Calculated properties

With r2SCAN meta-GGA, we obtain for CrTaTi (space group C2) a max. atomic moment of 2.63 μ_B, a net magnetization of 0.01 T and a magnitude of the spin polarisation of the Fermi-level density of states of 4 %.
With r2SCAN meta-GGA, we obtain for BeCoFe2 (space group F-43m) a max. atomic moment of 2.61 μ_B, a net magnetization of 1.77 T, a magnitude of the spin polarisation of the Fermi-level density of states of 55 % and an energetic preference for ferromagnetism over the lowest-lying alternative ordering of 110 meV per magnetic atom.
With r2SCAN+rVV10, we obtain for NiFe2Se3 (space group Cmme) a max. atomic moment of 3.01 μ_B, a net magnetization of 0.10 T, a magnitude of the spin polarisation of the Fermi-level density of states of 95 % and an energetic preference for ferromagnetism over the lowest-lying alternative ordering of -122 meV per magnetic atom.
Calculations on BaMnSc2S5 (space group Pmc21) with r2SCAN meta-GGA yield a max. atomic moment of 4.15 μ_B, a net magnetization of 0.00 T and an energetic preference for ferromagnetism over the lowest-lying alternative ordering of -158 meV per magnetic atom.
Calculations on B2CoO5Zn (space group P-1) with r2SCAN+U yield a max. atomic moment of 2.58 μ_B, a net magnetization of 0.00 T and an energetic preference for ferromagnetism over the lowest-lying alternative ordering of -1 meV per magnetic atom.
Calculations on CrAgGe2 (space group P21) with r2SCAN meta-GGA yield a max. atomic moment of 3.13 μ_B, a net magnetization of 0.00 T, a magnitude of the spin polarisation of the Fermi-level density of states of 0.00 % and an energetic preference for ferromagnetism over the lowest-lying alternative ordering of -62 meV per magnetic atom.
With r2SCAN meta-GGA, we obtain for CuO5Zr2 (space group P-1) a max. atomic moment of 0.60 μ_B, a net magnetization of 0.00 T and an energetic preference for ferromagnetism over the lowest-lying alternative ordering of -64 meV per magnetic atom.
Calculations on AgFe2NaS4 (space group I-4) with r2SCAN meta-GGA yield a max. atomic moment of 3.40 μ_B, a net magnetization of 0.00 T and an energetic preference for ferromagnetism over the lowest-lying alternative ordering of -502 meV per magnetic atom.